Formula, System, Functional, Result
gaseous SiCl3(OtBu), name: (tert-butoxy)trichlorosilane, ωB97M-V//ωB97X-D3(BJ), Cl 3p component of the MO hosting the attached electron after geometry relaxation of the anion 38 %; Si 3s component of the MO hosting the attached electron after geometry relaxation of the anion 29 %; Si 3p component of the MO hosting the attached electron after geometry relaxation of the anion 22 %; portion of the geometry-optimised anion's extra-electron orbital falling outside the shells occupied in the free atoms 5 %; RMS radius of the excess-electron orbital in the relaxed anion 2.1 Å
gaseous GeHFCl2, name: dichlorofluorogermane, ωB97M-V//ωB97X-D3(BJ), Cl 3p component of the MO hosting the attached electron after geometry relaxation of the anion 36 %; Ge 4p component of the MO hosting the attached electron after geometry relaxation of the anion 26 %; Ge 4s component of the MO hosting the attached electron after geometry relaxation of the anion 24 %; H 1s component of the MO hosting the attached electron after geometry relaxation of the anion 5 %; RMS radius of the excess-electron orbital in the relaxed anion 2.1 Å